Computed values

Crystal; Symmetry; Theory; Remark; Alloy formation enthalpy from the P312 parent compounds TlHgInCl₆ and TlHgInBr₆ [meV atom⁻¹]
TlHgInBrCl₅; P1; HSE06; doubtful: it includes the strain energy of another functional's geometry; -1.335